Computed values

* orthorhombic sodium metaborate (Cmc21, No. 36), uniaxial ε_[010] = +3%, ε⊥ = 0: r2SCAN lowest optical phonon at the zone centre (negative if imaginary) 70.41 cm⁻¹
* delta′-niobium(III) nitride: CHGNet 0.3.0 (machine-learned potential) lowest optical phonon at the zone centre (negative if imaginary) 114.1 cm⁻¹
* Al3P2Sb (P-4m2): r2SCAN lowest optical phonon at the zone centre (negative if imaginary) 56.80 cm⁻¹
* orthorhombic B2GaInN4 (Amm2, No. 38), under uniaxial strain of +2.4% in the [010] direction: r²SCAN+D3(BJ)-ATM lowest optical phonon at the zone centre (negative if imaginary) -167.8 cm⁻¹, mean electronic relative permittivity 5.905, long-wavelength refractive index (mean over directions) 2.430
* triclinic AlB2GaIn2P6 (P1, No. 1): PET-OMat-S (machine-learned potential) lowest optical phonon at the zone centre (negative if imaginary) 76.43 cm⁻¹
* trigonal GeMg4O8Sn (P3m1, No. 156): rigid-ion Morse (force field) lowest optical phonon at the zone centre (negative if imaginary) -98.84 cm⁻¹
* cubic GaPd2Zr (Fm-3m, No. 225): r2SCAN lowest optical phonon at the zone centre (negative if imaginary) 72.77 cm⁻¹
* rhombohedral Ca4ClHN2 (R-3m, No. 166): PBE0 lowest optical phonon at the zone centre (negative if imaginary) 64.87 cm⁻¹
* trigonal C5Si3Ta2 (P3m1, No. 156), under uniaxial strain of -1.5% in the [0001] direction: PBEsol lowest optical phonon at the zone centre (negative if imaginary) 58.69 cm⁻¹
* tetragonal SbVZr (I4/mmm, No. 139): r2SCAN lowest optical phonon at the zone centre (negative if imaginary) 93.97 cm⁻¹
* Ca2AlSi (Amm2): PBEsol lowest optical phonon at the zone centre (negative if imaginary) 150.5 cm⁻¹, electron-phonon coupling constant λ 0.202, electrons' mean free path at 300 K 8.911 nm
* rhombohedral Ba3OS4Ti (R3m, No. 160): HSE06 lowest optical phonon at the zone centre (negative if imaginary) 35.86 cm⁻¹
* triclinic Br2NbTe2 (P-1, No. 2), under biaxial strain of +3% in the (001) plane: PET-OMat-S+D3(BJ) (machine-learned potential) lowest optical phonon at the zone centre (negative if imaginary) 58.40 cm⁻¹
* trigonal HfRe3S6Te2 (P3m1, No. 156): r²SCAN+D3(BJ) lowest optical phonon at the zone centre (negative if imaginary) 13.45 cm⁻¹
* tetragonal Cu2RhTi (I4/mmm, No. 139): PBEsol lowest optical phonon at the zone centre (negative if imaginary) 164.0 cm⁻¹, resistivity from phonons at 300 K (in the basal plane) 14.87 μΩ cm, resistivity from phonons at 300 K (along c) 30.18 μΩ cm, electron-phonon coupling constant λ 0.289, electrons' mean free path at 300 K 9.806 nm
* monoclinic lead(II) oxalate (C2/c, No. 15), constrained to the SnC2O4 lattice: r²SCAN+rVV10 lowest optical phonon at the zone centre (negative if imaginary) 56.59 cm⁻¹
* triclinic P3PbSbSn2Zn (P1, No. 1), under biaxial strain of +1% in the (100) plane: PBEsol lowest optical phonon at the zone centre (negative if imaginary) 50.19 cm⁻¹
* tetragonal B4Ga3P7 (I-4m2, No. 119), at 6 gigapascals: MACE-MPA-0 (machine-learned potential) lowest optical phonon at the zone centre (negative if imaginary) 70.87 cm⁻¹
* monoclinic CaO5Sn2 (C2/c, No. 15): SevenNet-l3i5 (machine-learned potential) lowest optical phonon at the zone centre (negative if imaginary) -59.51 cm⁻¹
* tetragonal AuSbSn (P4/nmm, No. 129): PET-OMAD-S (machine-learned potential) (remark: doubtful: it relaxed to a cell whose proportions differ from the given one's by over 8%) lowest optical phonon at the zone centre (negative if imaginary) -41.97 cm⁻¹
* monoclinic CSi3 (C2/m, No. 12), under biaxial strain of -0.75% in the (001) plane: Tersoff (force field) lowest optical phonon at the zone centre (negative if imaginary) 145.8 cm⁻¹
* tetragonal CaGa2N4Si (I-42m, No. 121): SevenNet-l3i5 (machine-learned potential) lowest optical phonon at the zone centre (negative if imaginary) 184.3 cm⁻¹
* cubic cobalt distannide (Fm-3m, No. 225), under biaxial strain of -1% in the (001) plane: HSE06 lowest optical phonon at the zone centre (negative if imaginary) 146.3 cm⁻¹
* Na2TlNbO4 (I-42m): AM05 lowest optical phonon at the zone centre (negative if imaginary) -31.12 cm⁻¹, mean electronic relative permittivity 3.783, long-wavelength refractive index (mean over directions) 1.945, birefringence (extraordinary less ordinary index) -0.053
* orthorhombic AgCu5 (Pmmm, No. 47): PBEsol lowest optical phonon at the zone centre (negative if imaginary) 81.92 cm⁻¹
* monoclinic LaO8Ta2Y (C2, No. 5): HSE06 lowest optical phonon at the zone centre (negative if imaginary) 108.2 cm⁻¹
* cubic Al2CuPt (Fm-3m, No. 225): GAM lowest optical phonon at the zone centre (negative if imaginary) 131.0 cm⁻¹
* trigonal Se (P3121), at 4 GPa: r²SCAN+D3(BJ) lowest optical phonon at the zone centre (negative if imaginary) 139.1 cm⁻¹, mean lattice thermal conductivity at 300 K 4.603 W/(m K), lattice thermal conductivity across the c axis at 300 K 2.952 W/(m K), lattice thermal conductivity along the c axis at 300 K 7.904 W/(m K), mean lattice thermal conductivity at 300 K with a single isotope of each element 4.718 W/(m K); vs expt.: Se (gray (trigonal), P3121) at ambient pressure: thermal conductivity = 4.52 W/(m K) (along c, 298 K); Se (gray, P3121) at ambient pressure: thermal conductivity = 1.31 W/(m K) (in the basal plane, 300 K); Se (hexagonal, P3121) at ambient pressure: thermal conductivity = 0.02 W/(cm K) (300 K)
* AgMnO2 (C2/m), -1% biaxial strain in the (100) plane: HSE06 (remark: not the ground state) lowest optical phonon at the zone centre (negative if imaginary) 79.93 cm⁻¹
* rhombohedral MgSSeZn (R3m, No. 160), at 0.5 gigapascals: PBEsol lowest optical phonon at the zone centre (negative if imaginary) 37.63 cm⁻¹, mean electronic relative permittivity 5.566, long-wavelength refractive index (mean over directions) 2.359, birefringence (extraordinary less ordinary index) -0.052
* omega-phase titanium, uniaxial ε_[0001] = +1.5%, ε⊥ = 0: PBEsol lowest optical phonon at the zone centre (negative if imaginary) 130.2 cm⁻¹
* zinc-blende ZnSe, under uniaxial strain of +1.5% in the [110] direction: r2SCAN lowest optical phonon at the zone centre (negative if imaginary) 200.6 cm⁻¹, mean electronic relative permittivity 6.419, long-wavelength refractive index (mean over directions) 2.534; vs expt.: unstrained ZnSe (F-43m): electronic permittivity = 5.7, refractive index = 2.61 (at 600 nm, CVD material)